DFT results

- Cd3GeLi2S2Te4 [P1]: r2SCAN formation energy from the elements -0.7 eV atom⁻¹
- (01-11)-oriented BrClGe2Si2 surface [P-3m1]: r2SCAN+rVV10 (remark: may be polar) surface energy 0.8 J/m2
- Fe2Ga3N5 [I-4m2], temperature: 300, mass of: Fe, mass: 140.0: Boltzmann equation in r2SCAN, with Fe's mass set to 140 (remark: without scattering by spins) directionally averaged κL at room temperature from the r2SCAN phonon BTE with one element's mass altered 68.46 W/mK, phonon thermal conductivity κph in the highest-κ direction at room temperature, from the Boltzmann equation with r2SCAN and a modified mass for one element 77.83 W/mK, lowest directional κL at room temperature (r2SCAN, phonon BTE, mass of one element altered) 49.74 W/mK, ratio of κph along the most conductive direction to that along the least conductive at room temperature with one element assigned a different mass (Boltzmann transport, r²SCAN meta-GGA) 1.56, κ_lat (avg., isotopically pure, 300 K, r2SCAN-BTE, mass of one element modified) 75.61 W/mK, a-axis lattice thermal conductivity κ_lat at room temperature with mass substitution on one element (r2SCAN, phonon BTE) 77.83 W/mK
- BIrV [Pnma]: PBEsol mean atomic volume 11 Å³/atom